Simulation summary

## intermetallic ScIr2In (P4/mmm), palladium replacing iridium (PdIr), 1 in 16
DFT-r2SCAN results
density of states within about 0.4 eV of the Fermi level: 0.241 states/eV per atom

## manganese aluminum (Pm-3m), nickel replacing manganese (NiMn), 1 in 16
BLYP results
density of states within about 0.4 eV of the Fermi level: 1.073 states/eV per atom
spin polarisation near the Fermi level: -46.12 %
net spin moment of the cell: 31.38 μB
largest spin moment on one atom: 2.377 μB

## intermetallic Y4Bi3 (I-43d)
LAK results
density of states within about 0.4 eV of the Fermi level: 0.910 states/eV per atom

## hexagonal pentatitanium trisilicide
HISS results
density of states within about 0.4 eV of the Fermi level: 0.377 states/eV per atom

## intermetallic AuCu (R-3m), cadmium replacing gold (CdAu), 1 in 16
DFT-r2SCAN results
density of states within about 0.4 eV of the Fermi level: 0.299 states/eV per atom

## Nb2GaC (R-3m), neutral Nb vacancy, 28-atom cell
DFT-HSE06 results
density of states within about 0.4 eV of the Fermi level: 0.328 states/eV per atom

## triclinic niobium trisulfide, germanium replacing sulfur (GeS) (site 4 of 6), 1 in 24
rVV10 results
density of states within about 0.4 eV of the Fermi level: 0.197 states/eV per atom

## La4Ba2As3N2 (I4/mmm)
vdW-DF3-opt2 results
density of states within about 0.4 eV of the Fermi level: 0.266 states/eV per atom

## intermetallic CaPdIn5 (P4/mmm), tin replacing indium (SnIn) (11-fold site), 1 in 20
DFT-HSE06 results
density of states within about 0.4 eV of the Fermi level: 0.331 states/eV per atom

## MgLa2Rh3Ge4 (magnesium lanthanum rhodium germanide) (P-4m2), neutral rhodium-on-germanium antisite defect (RhGe) (site 1 of 3), 30-atom cell
DFT-PBEsol results
density of states within about 0.4 eV of the Fermi level: 0.652 states/eV per atom

## intermetallic PdAl2 (Fm-3m), cadmium replacing palladium (CdPd), 1 in 16
DFT-PBEsol results
remark: doubtful
density of states within about 0.4 eV of the Fermi level: 0.329 states/eV per atom

## intermetallic SrCuBi (P4/nmm), barium replacing strontium (BaSr), 25% Ba
r²SCAN+rVV10 results
density of states within about 0.4 eV of the Fermi level: 0.099 states/eV per atom

## intermetallic SrY2Ni4Ga2 (C2/m), neutral nickel vacancy (VNi) (9-fold site), 27-atom cell
DFT-HSE06 results
density of states within about 0.4 eV of the Fermi level: 0.499 states/eV per atom

## Pd5HgAs (P4/mmm), neutral Hg-on-Pd antisite (11-fold site), 28-atom cell
optB88-vdW results
density of states within about 0.4 eV of the Fermi level: 0.312 states/eV per atom

## UIrSi3 (I4mm), Pt substituting for Ir, 1 in 5
HISS results
density of states within about 0.4 eV of the Fermi level: 0.241 states/eV per atom
spin polarisation near the Fermi level: 8.54 %
net spin moment of the cell: 13.88 μB
largest spin moment on one atom: 2.545 μB

## GaAlPtSrSi (C2)
DFT-HSE06 results
density of states within about 0.4 eV of the Fermi level: 0.305 states/eV per atom

## SnHf4AsN2 (P-6m2), zirconium replacing hafnium (ZrHf) (site 2 of 2), 1 in 16
N12 results
remark: doubtful
density of states within about 0.4 eV of the Fermi level: 0.374 states/eV per atom

## Hf2CN (I41/amd)
DFT-r2SCAN results
density of states within about 0.4 eV of the Fermi level: 0.207 states/eV per atom

## LiRuO3 (lithium ruthenium oxide) (R-3c), calcium replacing lithium (CaLi), 1 in 8
DFT (LDA) results
remark: doubtful: a missing or small moment may come from starting with too little spin, or none
density of states within about 0.4 eV of the Fermi level: 0.630 states/eV per atom

## MoNbS2Se2 (Pm)
BEEF-vdW results
density of states within about 0.4 eV of the Fermi level: 0.377 states/eV per atom

## MoRu4Al3 (P4/mmm)
DFT-r2SCAN results
density of states within about 0.4 eV of the Fermi level: 0.389 states/eV per atom

## Zr4NiGa (I422), neutral Ni vacancy, 24-atom cell
DFT-HSE06 results
density of states within about 0.4 eV of the Fermi level: 0.834 states/eV per atom

## intermetallic Pd2AgSn4 (C2/m)
TM results
density of states within about 0.4 eV of the Fermi level: 0.375 states/eV per atom

## CaTi2O4 (calcium titanium oxide) (Cmcm), magnesium replacing calcium (MgCa), 1 in 6
DFT-HSE06 results
density of states within about 0.4 eV of the Fermi level: 0.039 states/eV per atom